Simulation summary

Q: What does r2SCAN meta-GGA give for YAgSn3 (No. 57)?
A: The calculated band gap Eg is 0.00 eV.

Task: estimate the r2SCAN meta-GGA result for Zr4PtGa3 (No. 25).
Answer: ε″ (interband, 3 eV) 12 and ε″ (interband, 5 eV) 9.1

Task: estimate the r2SCAN+rVV10 result for BaSrMgSe3 (Pnma).
Answer: hole effective mass along [001] 0.73 m_0, hole effective mass along the a axis 1.3 m_0 and hole effective mass along [010] 6.3 m_0

Task: estimate the HSE06 hybrid DFT result for CoSn2O5 (No. 63).
Answer: calculated band gap Eg 2.28 eV

Task: estimate the r2SCAN meta-GGA result for MoAl3 (No. 12).
Answer: average QTAIM atomic volume of Mo 27.1 Å3 and average QTAIM atomic volume of Al 10.9 Å3

Task: estimate the r2SCAN meta-GGA result for MgTi (No. 59).
Answer: E_f 0.06 eV per atom

Q: What does HSE06 hybrid DFT give for BaCaCo2F8 (P-1)?
A: The calculated band gap Eg is 5.43 eV.

Task: estimate the r2SCAN meta-GGA result for MgPd2In (P4/mmm).
Answer: Pd quadrupolar coupling constant CQ (absolute value) 26.9 MHz, highest Pd NQR frequency 7.98 MHz, In-site Vzz 3.51 ×10²¹ V/m², η of the EFG at In 0.00, In quadrupolar coupling constant CQ (absolute value) 65.5 MHz and highest In NQR frequency 10.9 MHz

Task: estimate the r2SCAN meta-GGA result for LaPd2F11 (No. 140).
Answer: E_f -2.26 eV per atom

Q: What does r2SCAN+rVV10 give for chalcopyrite In0.5Al0.5As?
A: The Al quadrupolar coupling constant CQ (absolute value) is 1.00 MHz, the highest Al NQR frequency is 0.300 MHz, the As-site Vzz is -4.69 ×10²¹ V/m², the η of the EFG at As is 0.71, the As quadrupolar coupling constant CQ (absolute value) is 35.3 MHz and the highest As NQR frequency is 19.1 MHz.

Q: What does r2SCAN meta-GGA give for La2YGa (No. 63)?
A: The Y–Ga nearest-neighbor distance is 2.97 Å and the La–Ga nearest-neighbor distance is 3.17 Å.

Task: estimate the r2SCAN meta-GGA result for Sr2Ni3Si2 (No. 51).
Answer: unscreened Drude plasma frequency ħω_p 2.75 eV, smallest principal Drude plasma energy ħω_p 1.06 eV, lowest volume plasmon energy Ep 13.36 eV, localized surface plasmon resonance quality factor −ε1/ε2 at 633 nm 0.31, absorptance averaged over the solar spectrum in the opaque limit 44 % and luminous transmittance of a 10 nm thick film 36 %